| compound | case | functional | remark | energy of the adsorbed products relative to the separated reactants, with surface annealing [eV] |
|---|---|---|---|---|
| monoclinic HfO2(-111) hydroxylated to 2.3 OH/nm² at terminal sites and 2.3 OH/nm² at bridging sites | reaction HfCp(NMe2)3 → Hf(C5H5)(NMe2)2* + NMe2* (HfCp(NMe2)3 = (cyclopentadienyl)tris(dimethylamido)hafnium), 1.31 nm² of surface per supercell | r²SCAN+rVV10 | not checked against measurements | -2.38 |